DFT results

Calculations on SiGe₅P₈ in Pm with LAK (remark: doubtful: it includes the strain energy of another functional's geometry) yield an E_form of 0.2 eV atom⁻¹.